First-principles data

Ag1 Cu2 In2 Sn1 (No. 115) | r2SCAN+SOC | electronic DOS in a window of about ±0.4 eV centered on the Fermi energy 0.332 states/eV per atom
Mg1 Pt2 W1 (No. 123) | r2SCAN+SOC | electronic DOS in a window of about ±0.4 eV centered on the Fermi energy 0.465 states/eV per atom
Al1 Ga2 Pt2 (No. 164) | r2SCAN+SOC | electronic DOS in a window of about ±0.4 eV centered on the Fermi energy 0.186 states/eV per atom
Sr3FeCu2O9 (P-3), neutral Sr vacancy (site 1 of 2), 45-atom cell | HSE06 | electronic DOS in a window of about ±0.4 eV centered on the Fermi energy 0.237 states/eV per atom | spin polarisation in the vicinity of the Fermi level -54.82 % | total spin magnetic moment of the cell 17.85 Bohr magnetons | maximum local spin moment 2.858 Bohr magnetons